Computed values

[DFT-LDA] Al3Ni [Pmmm], -0.8% (010) biaxial strain: calculated band gap = 0.00 eV; vs measured: unstrained Al3Ni (Pnma): band gap = 0 eV (metallic, no gap)